First-principles data

1. RhH(CO)4/HCHO thermal ALD process for Rh on Rh(111), doses: 10 Pa for 2 s then 100 Pa for 10 s, with 5 s purges: a mean-field microkinetic model on RPBE//rev-vdW-DF2 (worse than guessing on published processes) (remark: this model missed its lab check; the model has no sink for the precursor's carbon, so any that stays limits growth; unlimited, CVD-like growth from an endless supply of gas) net Rh growth per cycle at 200 °C 160000 atoms/nm², net Rh growth per cycle at 400 °C 140000 atoms/nm²